Relaxed structures from a DFT study of N on C's site at the Si core of the basal 90° Shockley partial in SiC (P63mc)

They can include metastable forms and reference structures, such as a clean host or a free molecule. Learned potentials proposed many of the starting structures, and made any amorphous part.

The defect in the dipole's cell (C447NSi448, net moment 1 μB), relaxed in r2SCAN:
896
Lattice="19.5304 -20.1947 -1.4829 17.7455 20.1947 1.5496 0 0 12.3107" pbc="T T T"
C 7.012 -2.98 -0.084
Si 5.334 -2.254 -0.102
C 19.106 -17.969 -0.027
Si 20.904 -17.344 -0.03
C 20.986 -15.45 -0.008
C 15.69 -15.428 -0.005
Si 17.464 -14.802 -0.003
Si 22.778 -14.825 -0.002
C 17.5 -12.909 0.016
C 22.816 -12.919 0.023
Si 15.737 -12.277 0.018
Si 21.043 -12.285 0.022
Si 26.39 -12.311 0.045
C 10.429 -10.42 0.026
C 15.736 -10.398 0.035
C 21.053 -10.39 0.04
Si 13.963 -9.781 0.035
Si 19.272 -9.759 0.041
Si 24.62 -9.743 0.047
C 8.648 -7.955 0.006
Si 10.42 -7.359 0.038
C 31.813 -5.308 0.033
Si 6.936 -4.854 -0.033
Si 28.181 -4.562 0.043
C 33.738 -2.809 0.003
C 28.179 -2.558 0.023
Si 31.972 -2.15 -0.014
C 26.4 -10.392 0.05
C 13.941 -7.902 0.052
C 19.25 -7.863 0.059
C 24.618 -7.825 0.06
C 29.973 -7.818 0.052
Si 15.695 -7.259 0.06
Si 21.022 -7.229 0.063
Si 26.401 -7.169 0.062
C 10.412 -5.51 0.062
C 15.643 -5.376 0.083
C 20.967 -5.338 0.081
C 26.387 -5.244 0.073
Si 12.138 -4.82 0.084
Si 17.391 -4.727 0.086
Si 22.736 -4.69 0.085
C 12.083 -2.935 0.13
C 17.275 -2.835 0.108
C 22.615 -2.798 0.109
Si 15.479 -2.219 0.12
Si 20.788 -2.185 0.106
Si 26.199 -2.057 0.108
C 15.251 -0.333 0.147
C 20.563 -0.303 0.123
Si 18.762 0.323 0.119
Si 10.32 -2.408 0.156
C 25.777 -0.225 0.218
Si 13.425 0.279 0.195
Si 24.013 0.366 0.151
C 9.897 -0.574 0.451
C 8.308 -0.559 1.102
C 4.438 -2.876 1.449
Si 7.89 -2.392 1.442
C 2.932 -0.318 1.416
N 29.703 -0.187 1.417
Si 4.76 0.293 1.367
C 4.939 2.185 1.431
Si 6.779 2.769 1.439
Si 18.25 -17.331 1.515
C 23.659 -15.469 1.532
C 18.331 -15.441 1.533
Si 14.835 -14.778 1.537
Si 20.113 -14.811 1.535
Si 7.767 -7.353 1.538
C 7.78 -5.497 1.521
C 30.998 -2.735 1.543
Si 2.715 -2.214 1.453
Si 34.675 -2.184 1.535
Si 29.218 -2.053 1.53
C 34.886 -0.291 1.506
Si 36.689 0.334 1.51
Si 31.45 0.39 1.479
C 31.586 2.266 1.519
Si 33.366 2.88 1.526
Si 28.165 3.014 1.535
C 6.821 4.678 1.494
Si 29.949 5.446 1.549
Si 10.43 10.443 1.543
C 15.801 12.311 1.532
C 21.1 12.282 1.534
Si 17.586 12.932 1.529
Si 22.873 12.885 1.535
Si 12.243 12.979 1.531
C 17.646 14.825 1.508
C 22.909 14.762 1.512
Si 14.102 15.487 1.508
Si 19.437 15.451 1.502
C 19.556 17.349 1.472
Si 17.814 17.996 1.475
C 14.858 -12.896 1.554
C 20.152 -12.912 1.557
C 25.489 -12.942 1.576
Si 13.092 -12.275 1.556
Si 18.384 -12.282 1.558
Si 23.714 -12.292 1.567
C 13.088 -10.408 1.57
C 18.389 -10.394 1.576
C 23.726 -10.385 1.582
Si 11.313 -9.81 1.568
Si 16.613 -9.765 1.578
Si 21.943 -9.752 1.582
Si 27.292 -9.742 1.592
C 11.302 -7.948 1.577
C 16.588 -7.876 1.596
C 21.929 -7.848 1.598
C 27.297 -7.811 1.598
Si 13.053 -7.3 1.593
Si 18.351 -7.242 1.601
Si 23.707 -7.205 1.602
Si 29.08 -7.166 1.589
C 13.018 -5.426 1.619
C 18.293 -5.355 1.621
C 23.666 -5.307 1.619
C 29.095 -5.225 1.579
Si 9.542 -4.919 1.602
Si 14.751 -4.753 1.627
Si 20.052 -4.712 1.624
Si 30.925 -4.652 1.568
Si 25.444 -4.636 1.621
C 19.93 -2.82 1.644
C 25.349 -2.741 1.649
Si 18.122 -2.201 1.648
Si 23.48 -2.151 1.65
C 10.509 2.086 1.647
C 15.935 2.203 1.645
C 21.244 2.23 1.634
C 26.439 2.376 1.618
Si 12.303 2.77 1.645
Si 17.698 2.838 1.633
Si 22.985 2.875 1.629
C 12.236 4.674 1.602
C 17.613 4.727 1.606
C 22.92 4.759 1.603
C 28.181 4.862 1.551
Si 8.627 5.29 1.56
Si 14.02 5.333 1.601
Si 19.378 5.365 1.601
Si 24.664 5.425 1.592
C 8.637 7.223 1.554
C 13.991 7.242 1.577
C 19.339 7.258 1.58
C 24.643 7.296 1.577
C 29.955 7.315 1.565
Si 12.204 7.867 1.569
Si 17.559 7.88 1.576
Si 22.869 7.891 1.577
Si 28.18 7.916 1.567
C 12.206 9.782 1.551
C 17.551 9.772 1.556
C 22.857 9.764 1.561
Si 15.777 10.408 1.551
Si 21.09 10.395 1.555
Si 26.397 10.376 1.566
C 9.557 -3.088 1.666
C 14.65 -2.86 1.657
Si 12.866 -2.261 1.679
C 17.913 -0.316 1.661
C 23.202 -0.278 1.69
Si 16.102 0.309 1.677
Si 21.409 0.338 1.664
Si 26.664 0.514 1.744
C 12.575 -0.377 1.761
Si 10.704 0.186 1.89
Si 7.492 0.207 2.748
C 5.62 -0.36 2.877
Si 28.834 0.532 2.884
Si 20.904 -17.344 3.048
Si 6.936 -4.854 3.045
C 7.012 -2.98 2.994
Si 5.334 -2.254 2.975
C 32.254 -0.264 3.014
Si 2.076 0.322 2.964
Si 34.052 0.351 3.044
C 7.685 2.106 2.968
C 2.243 2.214 2.986
C 29.019 2.378 3.049
Si 4.058 2.828 2.979
Si 5.931 5.335 3.034
C 14.978 14.843 3.049
C 20.291 14.807 3.046
Si 22.072 15.421 3.042
Si 16.782 15.465 3.044
C 16.899 17.363 3.02
C 19.107 -17.969 3.052
C 15.693 -15.424 3.072
C 20.986 -15.45 3.07
Si 17.466 -14.801 3.075
Si 22.778 -14.825 3.075
C 17.501 -12.908 3.094
C 22.816 -12.919 3.1
Si 15.737 -12.277 3.096
Si 21.043 -12.285 3.099
Si 26.39 -12.311 3.123
C 10.429 -10.42 3.103
C 15.736 -10.398 3.113
C 21.053 -10.389 3.117
C 26.4 -10.392 3.128
Si 13.962 -9.781 3.113
Si 19.272 -9.759 3.119
Si 24.62 -9.743 3.125
C 8.648 -7.955 3.083
C 13.941 -7.902 3.13
C 19.25 -7.863 3.136
C 24.618 -7.825 3.138
C 29.974 -7.818 3.129
Si 10.42 -7.359 3.116
Si 15.695 -7.26 3.138
Si 21.022 -7.229 3.14
Si 26.401 -7.17 3.14
C 10.412 -5.51 3.139
C 31.815 -5.309 3.107
C 26.388 -5.245 3.15
Si 28.184 -4.568 3.116
C 33.742 -2.811 3.079
C 28.185 -2.574 3.087
Si 31.979 -2.149 3.078
C 34.211 2.24 3.062
Si 9.544 2.694 3.138
Si 30.772 2.941 3.066
C 9.528 4.629 3.118
C 14.934 4.711 3.145
C 20.274 4.737 3.144
C 25.548 4.822 3.129
C 30.815 4.812 3.083
Si 11.32 5.299 3.131
Si 16.709 5.354 3.14
Si 22.03 5.379 3.138
Si 27.301 5.46 3.096
C 11.31 7.223 3.109
C 16.67 7.253 3.118
C 21.995 7.266 3.118
C 27.295 7.321 3.104
Si 9.531 7.869 3.094
Si 14.885 7.874 3.113
Si 20.22 7.882 3.115
Si 25.52 7.908 3.112
C 9.537 9.794 3.083
C 14.882 9.774 3.093
C 20.208 9.767 3.097
C 25.512 9.769 3.106
Si 13.105 10.419 3.087
Si 18.439 10.403 3.092
Si 23.738 10.383 3.098
C 13.127 12.333 3.071
C 18.458 12.3 3.071
C 23.74 12.257 3.079
Si 14.922 12.946 3.067
Si 20.236 12.917 3.069
C 15.643 -5.376 3.161
C 20.967 -5.338 3.158
Si 12.138 -4.82 3.161
Si 17.39 -4.727 3.164
Si 22.736 -4.689 3.163
C 12.083 -2.935 3.208
C 17.274 -2.835 3.185
C 22.618 -2.798 3.186
Si 10.32 -2.408 3.233
Si 15.479 -2.219 3.198
Si 20.789 -2.186 3.184
Si 26.219 -2.058 3.185
C 15.251 -0.334 3.225
C 20.568 -0.304 3.2
Si 18.764 0.323 3.197
Si 24.055 0.369 3.227
C 13.243 2.172 3.197
C 18.602 2.216 3.175
C 23.868 2.259 3.17
Si 15.017 2.819 3.179
Si 20.355 2.851 3.169
Si 25.575 2.955 3.156
C 25.859 -0.209 3.292
Si 13.425 0.279 3.273
C 9.896 -0.574 3.529
C 8.308 -0.559 4.179
C 29.667 -0.198 4.427
Si 4.76 0.293 4.445
C 4.438 -2.876 4.526
Si 7.89 -2.392 4.519
Si 2.715 -2.214 4.531
C 2.932 -0.318 4.494
Si 31.434 0.389 4.545
C 4.939 2.185 4.509
Si 6.779 2.769 4.516
C 19.557 17.349 4.55
C 18.01 19.892 4.531
Si 18.249 -17.332 4.594
C 23.658 -15.469 4.61
C 18.331 -15.441 4.611
Si 14.835 -14.778 4.614
Si 20.112 -14.811 4.613
C 14.858 -12.895 4.632
C 20.153 -12.912 4.634
Si 13.092 -12.275 4.634
Si 18.384 -12.282 4.636
Si 23.713 -12.292 4.645
C 13.088 -10.409 4.648
Si 11.313 -9.81 4.646
Si 7.767 -7.353 4.616
C 7.78 -5.497 4.599
Si 30.929 -4.658 4.648
C 31.01 -2.759 4.622
Si 34.675 -2.185 4.615
Si 29.224 -2.046 4.603
C 34.886 -0.291 4.587
Si 36.689 0.334 4.589
C 31.595 2.275 4.595
Si 33.367 2.884 4.604
Si 28.168 3.011 4.612
C 6.821 4.679 4.572
C 28.183 4.86 4.623
Si 8.627 5.29 4.638
Si 29.95 5.447 4.626
C 8.637 7.223 4.632
C 29.955 7.316 4.642
Si 12.204 7.867 4.646
Si 28.18 7.917 4.644
C 12.207 9.782 4.628
C 17.551 9.772 4.634
C 22.857 9.764 4.639
Si 10.43 10.443 4.621
Si 15.777 10.408 4.629
Si 21.09 10.395 4.633
Si 26.397 10.376 4.644
C 15.801 12.311 4.609
C 21.101 12.282 4.612
Si 17.586 12.931 4.606
Si 22.873 12.885 4.613
Si 12.243 12.979 4.607
C 17.646 14.825 4.586
C 22.909 14.762 4.589
Si 14.104 15.486 4.585
Si 19.437 15.451 4.58
Si 17.814 17.996 4.553
C 25.489 -12.942 4.654
C 18.389 -10.394 4.654
C 23.726 -10.386 4.66
Si 16.613 -9.765 4.655
Si 21.943 -9.752 4.66
Si 27.292 -9.742 4.67
C 11.302 -7.948 4.655
C 16.588 -7.876 4.674
C 21.929 -7.848 4.676
C 27.297 -7.813 4.675
Si 13.053 -7.3 4.671
Si 18.351 -7.242 4.678
Si 23.707 -7.205 4.68
Si 29.08 -7.165 4.667
C 13.018 -5.426 4.696
C 18.293 -5.355 4.698
C 23.667 -5.307 4.696
C 29.095 -5.227 4.656
Si 9.542 -4.919 4.679
Si 14.751 -4.753 4.704
Si 20.052 -4.713 4.701
Si 25.446 -4.638 4.698
C 9.557 -3.088 4.743
C 14.649 -2.86 4.735
C 19.93 -2.821 4.72
C 25.355 -2.739 4.723
Si 18.122 -2.201 4.724
Si 23.487 -2.152 4.725
C 17.913 -0.316 4.737
Si 21.419 0.338 4.737
C 10.509 2.086 4.725
C 15.935 2.203 4.723
C 21.248 2.229 4.71
C 26.433 2.386 4.701
Si 12.302 2.77 4.723
Si 17.698 2.838 4.71
Si 22.989 2.873 4.706
C 12.236 4.674 4.68
C 17.613 4.727 4.683
C 22.921 4.758 4.68
Si 14.02 5.333 4.678
Si 19.378 5.365 4.678
Si 24.666 5.423 4.667
C 13.991 7.242 4.655
C 19.339 7.258 4.657
C 24.644 7.295 4.653
Si 17.559 7.88 4.654
Si 22.87 7.891 4.654
Si 12.866 -2.261 4.757
C 12.575 -0.377 4.839
C 23.224 -0.276 4.761
Si 16.102 0.309 4.753
Si 26.642 0.537 4.893
Si 10.704 0.186 4.968
Si 7.492 0.207 5.826
Si 28.835 0.542 5.925
C 5.62 -0.36 5.955
Si 2.075 0.322 6.043
C 7.685 2.106 6.046
C 19.106 -17.969 6.129
Si 20.904 -17.344 6.126
C 20.986 -15.45 6.148
C 15.691 -15.425 6.15
Si 6.935 -4.854 6.123
C 7.012 -2.98 6.071
Si 5.334 -2.254 6.053
C 32.248 -0.262 6.094
Si 34.042 0.35 6.124
C 2.243 2.214 6.064
C 34.21 2.239 6.14
C 29.013 2.391 6.132
Si 4.057 2.828 6.057
Si 30.769 2.941 6.14
Si 5.931 5.335 6.112
C 13.127 12.333 6.148
C 18.458 12.299 6.149
Si 14.921 12.945 6.145
Si 20.236 12.917 6.146
C 14.978 14.842 6.127
C 20.29 14.807 6.124
Si 22.072 15.421 6.12
Si 16.781 15.465 6.122
C 16.899 17.363 6.098
Si 17.464 -14.801 6.153
Si 22.778 -14.825 6.153
C 17.5 -12.908 6.172
C 22.816 -12.919 6.178
Si 15.737 -12.277 6.174
Si 21.043 -12.285 6.177
Si 26.39 -12.311 6.2
C 10.429 -10.421 6.181
C 15.736 -10.398 6.191
C 21.053 -10.39 6.195
C 26.4 -10.392 6.206
Si 13.962 -9.781 6.191
Si 19.272 -9.759 6.196
Si 24.62 -9.744 6.203
C 8.648 -7.955 6.161
C 13.941 -7.902 6.208
C 19.25 -7.863 6.214
C 24.616 -7.827 6.216
C 29.973 -7.819 6.207
Si 10.42 -7.359 6.194
Si 15.695 -7.26 6.215
Si 21.022 -7.229 6.218
Si 26.399 -7.172 6.217
C 10.412 -5.51 6.217
C 15.643 -5.376 6.238
C 20.967 -5.338 6.236
C 26.385 -5.251 6.228
C 31.815 -5.315 6.188
Si 12.138 -4.82 6.239
Si 17.39 -4.728 6.241
Si 22.737 -4.69 6.239
Si 28.18 -4.568 6.195
C 33.741 -2.811 6.158
C 28.174 -2.595 6.165
Si 31.974 -2.148 6.152
Si 9.544 2.694 6.216
Si 20.355 2.851 6.245
Si 25.572 2.962 6.239
C 9.528 4.629 6.195
C 14.934 4.711 6.223
C 20.274 4.737 6.221
C 25.547 4.826 6.209
C 30.815 4.814 6.16
Si 11.32 5.299 6.209
Si 16.709 5.354 6.218
Si 22.031 5.379 6.215
Si 27.302 5.458 6.174
C 11.31 7.223 6.187
C 16.67 7.253 6.195
C 21.996 7.266 6.196
C 27.296 7.32 6.181
Si 9.531 7.869 6.172
Si 14.885 7.874 6.19
Si 20.22 7.882 6.193
Si 25.521 7.907 6.189
C 9.537 9.793 6.16
C 14.882 9.774 6.171
C 20.208 9.767 6.175
C 25.512 9.769 6.183
Si 13.105 10.419 6.164
Si 18.439 10.403 6.169
Si 23.739 10.383 6.175
C 23.74 12.257 6.157
C 12.083 -2.935 6.286
C 17.274 -2.835 6.262
C 22.618 -2.798 6.26
Si 10.32 -2.408 6.311
Si 15.479 -2.219 6.275
Si 20.79 -2.186 6.259
Si 26.221 -2.067 6.268
C 15.25 -0.334 6.302
C 20.57 -0.303 6.271
Si 18.765 0.323 6.271
Si 24.044 0.368 6.316
C 13.243 2.172 6.274
C 18.602 2.216 6.251
C 23.866 2.259 6.251
Si 15.017 2.819 6.257
C 25.839 -0.218 6.4
Si 13.425 0.279 6.35
C 9.896 -0.574 6.606
C 8.308 -0.559 7.257
C 29.618 -0.19 7.522
Si 4.76 0.293 7.523
C 4.438 -2.876 7.604
Si 7.89 -2.392 7.597
Si 2.715 -2.214 7.609
C 2.932 -0.318 7.572
Si 31.407 0.387 7.617
C 4.939 2.185 7.587
Si 6.779 2.769 7.594
C 6.821 4.678 7.649
C 19.557 17.349 7.628
Si 17.814 17.996 7.632
C 18.009 19.892 7.61
Si 18.246 -17.332 7.67
C 23.658 -15.47 7.688
C 18.33 -15.441 7.688
Si 14.833 -14.779 7.692
Si 20.112 -14.811 7.691
C 14.858 -12.896 7.71
C 20.152 -12.912 7.712
C 25.489 -12.942 7.732
Si 13.091 -12.276 7.712
Si 18.384 -12.282 7.714
Si 23.713 -12.292 7.722
C 13.088 -10.409 7.726
C 18.389 -10.394 7.731
C 23.726 -10.387 7.737
Si 11.313 -9.811 7.723
Si 16.613 -9.765 7.733
Si 21.942 -9.753 7.738
Si 27.292 -9.743 7.748
C 11.302 -7.948 7.733
Si 7.767 -7.353 7.693
Si 13.053 -7.3 7.748
Si 29.079 -7.165 7.745
C 7.78 -5.497 7.676
C 29.093 -5.23 7.735
Si 30.925 -4.656 7.724
C 31.001 -2.757 7.698
Si 34.673 -2.185 7.691
Si 29.208 -2.044 7.675
C 34.883 -0.291 7.666
Si 36.686 0.334 7.668
C 31.589 2.274 7.672
Si 33.361 2.882 7.68
Si 28.167 3.01 7.693
C 28.181 4.86 7.704
Si 8.627 5.29 7.716
Si 24.665 5.426 7.746
Si 29.949 5.446 7.704
C 8.637 7.223 7.71
C 13.991 7.242 7.732
C 19.339 7.258 7.735
C 24.644 7.297 7.732
C 29.955 7.315 7.72
Si 12.204 7.867 7.724
Si 17.559 7.88 7.731
Si 22.87 7.891 7.732
Si 28.18 7.915 7.722
C 12.207 9.782 7.706
C 17.551 9.772 7.711
C 22.857 9.764 7.716
Si 10.43 10.443 7.699
Si 15.777 10.408 7.706
Si 21.09 10.395 7.71
Si 26.398 10.376 7.721
C 15.8 12.311 7.687
C 21.1 12.282 7.69
Si 17.586 12.931 7.684
Si 22.873 12.885 7.69
Si 12.243 12.977 7.686
C 17.646 14.825 7.664
C 22.909 14.762 7.667
Si 14.102 15.486 7.664
Si 19.437 15.451 7.658
C 16.588 -7.876 7.751
C 21.928 -7.849 7.754
C 27.296 -7.814 7.753
Si 18.351 -7.242 7.756
Si 23.706 -7.207 7.757
C 13.018 -5.426 7.774
C 18.293 -5.355 7.776
C 23.664 -5.309 7.773
Si 9.542 -4.919 7.757
Si 14.751 -4.753 7.782
Si 20.052 -4.713 7.779
Si 25.443 -4.641 7.775
C 9.557 -3.088 7.821
C 14.65 -2.86 7.812
C 19.931 -2.821 7.797
C 25.347 -2.746 7.801
Si 12.866 -2.261 7.834
Si 18.122 -2.201 7.801
Si 23.48 -2.153 7.803
C 17.913 -0.316 7.812
C 23.2 -0.279 7.837
Si 16.102 0.309 7.83
Si 21.407 0.338 7.813
C 10.509 2.086 7.803
C 15.935 2.203 7.8
C 21.244 2.23 7.788
C 26.43 2.383 7.782
Si 12.303 2.77 7.8
Si 17.698 2.838 7.787
Si 22.984 2.875 7.785
C 12.236 4.674 7.758
C 17.613 4.727 7.761
C 22.92 4.76 7.757
Si 14.02 5.333 7.756
Si 19.379 5.365 7.756
C 12.575 -0.377 7.916
Si 10.704 0.186 8.046
Si 26.612 0.533 7.999
Si 7.492 0.207 8.904
C 5.62 -0.36 9.033
Si 28.802 0.541 9.046
C 7.012 -2.98 9.149
Si 5.334 -2.254 9.131
Si 2.074 0.322 9.12
C 7.685 2.106 9.123
C 2.242 2.214 9.142
Si 4.057 2.827 9.134
C 19.104 -17.97 9.207
Si 20.903 -17.345 9.203
C 20.985 -15.45 9.226
C 15.691 -15.426 9.227
Si 17.464 -14.801 9.23
Si 22.778 -14.825 9.231
C 17.5 -12.908 9.249
C 8.648 -7.955 9.238
Si 6.935 -4.854 9.2
C 33.737 -2.81 9.235
C 28.167 -2.591 9.248
Si 31.968 -2.148 9.224
C 32.231 -0.261 9.171
Si 34.032 0.35 9.198
C 34.207 2.239 9.217
C 29.01 2.389 9.216
Si 30.765 2.939 9.216
C 30.814 4.812 9.239
Si 5.931 5.335 9.19
Si 9.531 7.869 9.249
C 9.537 9.793 9.238
C 14.882 9.774 9.248
Si 13.105 10.419 9.243
Si 18.439 10.403 9.247
C 13.127 12.331 9.227
C 18.458 12.299 9.226
C 23.74 12.256 9.234
Si 14.921 12.945 9.223
Si 20.235 12.917 9.224
C 14.977 14.842 9.205
C 20.29 14.807 9.202
Si 22.072 15.421 9.197
Si 16.781 15.466 9.2
C 16.898 17.363 9.176
C 22.816 -12.919 9.256
Si 15.737 -12.278 9.251
Si 21.042 -12.285 9.255
Si 26.39 -12.311 9.278
C 10.429 -10.421 9.259
C 15.736 -10.398 9.268
C 21.053 -10.39 9.273
C 26.4 -10.392 9.284
Si 13.962 -9.781 9.268
Si 19.272 -9.759 9.274
Si 24.62 -9.744 9.28
C 13.941 -7.902 9.285
C 19.25 -7.863 9.292
C 24.616 -7.827 9.293
C 29.973 -7.818 9.286
Si 10.42 -7.359 9.271
Si 15.695 -7.26 9.293
Si 21.021 -7.229 9.296
Si 26.399 -7.172 9.294
C 10.412 -5.51 9.295
C 15.643 -5.376 9.316
C 20.966 -5.338 9.314
C 26.383 -5.252 9.306
C 31.814 -5.314 9.265
Si 12.138 -4.82 9.317
Si 17.391 -4.727 9.319
Si 22.735 -4.691 9.317
Si 28.177 -4.566 9.272
C 17.275 -2.835 9.34
C 22.615 -2.799 9.339
Si 20.787 -2.185 9.338
Si 26.208 -2.068 9.344
C 20.561 -0.303 9.35
Si 18.761 0.323 9.349
C 18.6 2.216 9.329
C 23.859 2.259 9.329
Si 9.544 2.694 9.294
Si 15.017 2.819 9.334
Si 20.353 2.851 9.323
Si 25.566 2.963 9.317
C 9.528 4.629 9.273
C 14.934 4.711 9.3
C 20.274 4.738 9.298
C 25.545 4.826 9.287
Si 11.32 5.299 9.287
Si 16.709 5.354 9.295
Si 22.03 5.38 9.293
Si 27.302 5.454 9.255
C 11.31 7.223 9.265
C 16.671 7.253 9.273
C 21.996 7.266 9.273
C 27.297 7.318 9.261
Si 14.885 7.874 9.268
Si 20.22 7.882 9.271
Si 25.521 7.906 9.268
C 20.208 9.767 9.252
C 25.512 9.768 9.261
Si 23.739 10.382 9.253
C 12.083 -2.935 9.363
Si 10.32 -2.408 9.388
Si 15.479 -2.219 9.353
C 15.251 -0.333 9.379
Si 13.425 0.279 9.428
Si 24.015 0.366 9.391
C 13.243 2.172 9.352
C 25.786 -0.227 9.471
C 9.897 -0.574 9.684
C 8.308 -0.559 10.334
C 2.933 -0.318 10.649
C 29.622 -0.189 10.648
Si 4.761 0.293 10.6
Si 18.248 -17.332 10.748
C 4.438 -2.876 10.682
Si 7.891 -2.392 10.675
Si 2.715 -2.214 10.686
C 34.875 -0.291 10.742
Si 36.683 0.334 10.745
Si 31.403 0.39 10.701
C 4.939 2.185 10.664
C 31.59 2.274 10.75
Si 6.779 2.769 10.672
C 6.821 4.678 10.727
C 17.646 14.825 10.742
C 22.909 14.762 10.745
Si 14.1 15.487 10.741
Si 19.437 15.452 10.736
C 19.556 17.349 10.706
Si 17.813 17.996 10.709
C 18.007 19.892 10.688
C 23.658 -15.47 10.765
C 18.33 -15.441 10.766
Si 14.833 -14.78 10.769
Si 20.112 -14.811 10.768
C 14.857 -12.897 10.787
C 20.152 -12.912 10.79
C 25.489 -12.942 10.81
Si 13.091 -12.276 10.789
Si 18.384 -12.283 10.791
Si 23.713 -12.292 10.8
C 13.088 -10.409 10.803
C 18.389 -10.394 10.809
C 23.726 -10.386 10.815
Si 11.313 -9.81 10.8
Si 16.613 -9.765 10.811
Si 21.942 -9.753 10.815
Si 27.292 -9.742 10.826
C 11.302 -7.948 10.81
C 16.588 -7.876 10.829
C 21.928 -7.849 10.832
C 27.297 -7.812 10.831
Si 7.767 -7.353 10.771
Si 13.053 -7.3 10.826
Si 18.351 -7.242 10.834
Si 23.706 -7.206 10.835
Si 29.079 -7.163 10.824
C 7.78 -5.497 10.754
C 29.092 -5.223 10.815
Si 9.542 -4.919 10.835
Si 30.925 -4.655 10.8
C 31.001 -2.756 10.774
Si 34.671 -2.185 10.767
Si 29.21 -2.039 10.753
Si 33.361 2.882 10.757
Si 28.165 2.999 10.774
C 12.236 4.674 10.835
C 17.613 4.727 10.839
C 22.919 4.76 10.835
C 28.181 4.853 10.788
Si 8.627 5.29 10.793
Si 14.02 5.333 10.833
Si 19.378 5.365 10.834
Si 24.664 5.425 10.825
Si 29.948 5.443 10.782
C 8.637 7.223 10.787
C 13.991 7.242 10.81
C 19.339 7.258 10.813
C 24.643 7.296 10.81
C 29.955 7.313 10.798
Si 12.204 7.867 10.802
Si 17.559 7.88 10.809
Si 22.869 7.891 10.809
Si 28.18 7.915 10.8
C 12.206 9.782 10.784
C 17.551 9.772 10.789
C 22.857 9.764 10.794
Si 10.43 10.443 10.777
Si 15.777 10.408 10.784
Si 21.09 10.395 10.788
Si 26.398 10.376 10.799
C 15.8 12.311 10.765
C 21.1 12.282 10.767
Si 17.586 12.932 10.762
Si 22.873 12.885 10.768
Si 12.242 12.978 10.763
C 13.018 -5.426 10.852
C 18.293 -5.355 10.854
C 23.664 -5.309 10.852
Si 14.751 -4.753 10.86
Si 20.052 -4.712 10.857
Si 25.442 -4.641 10.852
C 9.557 -3.088 10.899
C 14.65 -2.86 10.89
C 19.93 -2.82 10.876
C 25.343 -2.747 10.88
Si 12.867 -2.26 10.912
Si 18.122 -2.2 10.88
Si 23.475 -2.152 10.882
C 17.913 -0.315 10.892
C 23.183 -0.279 10.917
Si 16.102 0.309 10.909
Si 21.398 0.338 10.893
C 10.509 2.086 10.88
C 15.935 2.203 10.878
C 21.241 2.23 10.866
C 26.425 2.383 10.856
Si 12.303 2.77 10.878
Si 17.698 2.838 10.866
Si 22.982 2.876 10.863
C 12.575 -0.377 10.994
Si 26.588 0.524 11.033
Si 10.704 0.186 11.123
Si 7.492 0.207 11.981
C 5.62 -0.36 12.11
Si 28.758 0.533 12.149
Si 2.075 0.322 12.197
C 7.685 2.106 12.201
C 2.243 2.214 12.219
Si 4.057 2.828 12.212
C 32.224 -0.262 12.255
Si 34.037 0.352 12.279
C 34.206 2.239 12.295
C 29.017 2.372 12.305
Si 30.767 2.936 12.291
C 30.814 4.809 12.318
Si 5.931 5.335 12.267
Si 27.3 5.457 12.331
C 11.31 7.223 12.342
C 27.295 7.32 12.337
Si 9.531 7.869 12.327
Si 14.885 7.874 12.346
Si 20.22 7.882 12.348
Si 25.52 7.907 12.346
C 9.537 9.793 12.316
C 14.882 9.775 12.326
C 20.208 9.767 12.33
C 25.512 9.769 12.339
Si 13.105 10.42 12.32
Si 18.439 10.403 12.325
Si 23.739 10.383 12.331
C 13.127 12.333 12.305
C 18.458 12.299 12.304
C 23.74 12.257 12.312
Si 14.921 12.946 12.301
Si 20.236 12.917 12.302
C 14.977 14.843 12.283
C 20.291 14.807 12.279
Si 22.072 15.421 12.275
Si 16.78 15.466 12.277
C 16.897 17.364 12.254
C 13.243 2.172 12.43
C 18.6 2.216 12.408
C 23.859 2.259 12.405
Si 9.544 2.694 12.371
Si 15.017 2.819 12.412
Si 20.353 2.851 12.402
Si 25.568 2.959 12.394
C 9.528 4.629 12.35
C 14.934 4.711 12.378
C 20.273 4.738 12.377
C 25.545 4.824 12.365
Si 11.32 5.299 12.364
Si 16.709 5.354 12.373
Si 22.03 5.38 12.371
C 16.67 7.253 12.351
C 21.995 7.266 12.351
C 18.009 19.892 13.763
